Calculated properties

formula & symmetry & case & method & formation energy E_f of the most favorable swap defect between two different elements [eV] \\
\hline
GaTaNa10P6 & Cm & - & r2SCAN & 0.04 \\
Zn4CsAs3 & P4/mmm & elements: metals & r2SCAN+rVV10 & 2.52 \\